Computed values

We ran rev-vdW-DF2 on GeIBr₂ (space group C2/m, no. 12) and found that its E_f is -0.4 eV/atom.

We ran r2SCAN+U on La₂FeAlO₆ (space group P2₁/c, no. 14) and found that its E_f is -3.3 eV/atom.